{"compound": "monoclinic Lu2O3", "space_group": "C2/m", "method": "a search for hops corrected in HSE06 (with a learned potential, which alone relaxed some or all structures)", "remark": "here with no correction for the supercell's size", "E_m(V_O) along the lowest-barrier path (HSE06) [eV]": 0.65}